First-principles data

At the GGA-PBEsol level, F$_{5}$Fr$_{2}$Rh (space group P4/mmm, #123) shows a net spin moment of 0.02 Bohr magnetons per atom. According to r²SCAN+SOC, Al$_{2}$Cu$_{2}$Hf$_{2}$IrPt (space group P$\bar{4}$m2, #115) has an electronic density of states near the Fermi level (within about 0.2 eV) of 0.475 states/eV per atom.